DFT results

HSE06 on r²SCAN geometries gives a Ga atom (bonded to 4 O at 1.83 to 1.93 Å) in InGaZnO4 in a low-density amorphous state at 5.53 g/cm³ (defect-free quenched configuration #5) (remark: such values missed their lab check; a learned potential made the glass) a quadrupole coupling C_Q of ⁷¹Ga of 15.5 MHz. r2SCAN gives a Ga atom (bonded to 4 O at 1.80 to 1.91 Å) in non-crystalline In–Ga–Zn oxide with [In]:[Ga]:[Zn] = 3:1:2 (defect-free quenched configuration #6) (remark: such values missed their lab check; a learned potential made the glass) a quadrupole coupling C_Q of ⁷¹Ga of 25.5 MHz and a field-gradient asymmetry η of 0.63.